compound	symmetry	method	density of states within about 0.2 eV of the Fermi energy [states/eV per atom]
hexagonal ditantalum nitride	P-31m	r²SCAN	0.310